Calculated properties

With DFT-PBEsol, we obtain for Cs3Rb3H3BrCl2 (Cm) an electron band mass of 0.49 m₀.
Calculations on Zn4S2SeTe (Pm) with WC yield an electron band mass of 0.12 m₀.
With rSCAN, we obtain for MgZn2Se3 (P63mc) an electron band mass of 0.15 m₀.
Calculations on Mo2WSi6 (C222) with DFT-HSE06 yield an electron band mass of 0.38 m₀.
With DFT-r2SCAN, we obtain for HgZn2S2Se (Imm2) an electron band mass of 0.12 m₀.
Calculations on MgZnSe2 (I-42d) with DFT-PBEsol yield an electron band mass of 0.14 m₀.
Calculations on Sc2In2YN5 (R3m) with r2SCAN+D3(BJ)-ATM yield an electron band mass of 0.58 m₀.
With AM05, we obtain for Sc2AlGaW2O12 (P-3) an electron band mass of 1.42 m₀.
Calculations on Sb3AlSe2S2Te2 (Cm) with r2SCAN+D3(BJ) yield an electron band mass of 0.34 m₀.
With r2SCAN+D3(BJ)-ATM, we obtain for FrCs5H2F4 (C2/m) an electron band mass of 0.48 m₀.
With DFT-r2SCAN, we obtain for SrMgPCl (P3m1) an electron band mass of 0.56 m₀.
With DFT-PBEsol, we obtain for Ba2SH2 (P-3m1) an electron band mass of 0.68 m₀.
Calculations on LaSH (P-6m2) with DFT (LDA) yield an electron band mass of 0.36 m₀.
With r2SCAN+rVV10, we obtain for AgCuAl2O4 (P-6m2) an electron band mass of 0.79 m₀.
With DFT-HSE06, we obtain for Cs2Li2OIBr (I4mm) an electron band mass of 0.38 m₀.
With DFT-PBEsol, we obtain for Ca2ZrPbO6 (R3) an electron band mass of 0.72 m₀.
Calculations on MgZn2In2Se6 (P1) with LDA+U yield an electron band mass of 0.11 m₀.
With r2SCAN+D3(BJ), we obtain for CsKLuInCl6 (R3) an electron band mass of 0.96 m₀.
With WC, we obtain for Al4PAs3 (I-42m) an electron band mass of 0.30 m₀.
Calculations on Sr2HfPtO6 (C2/m) with r2SCAN+D3(BJ)-ATM (remark: doubtful) yield an electron band mass of 0.49 m₀.
Calculations on InGaAlP3 (Cc) with DFT (LDA) (remark: doubtful) yield an electron band mass of 0.35 m₀.
With MS2, we obtain for SrCaSeTe (R3m) an electron band mass of 0.38 m₀.
With DFT-r2SCAN, we obtain for SbAlO2S (P4mm) an electron band mass of 0.39 m₀.
Calculations on Hf3SnS8 (P2) with DFT-r2SCAN yield an electron band mass of 0.61 m₀.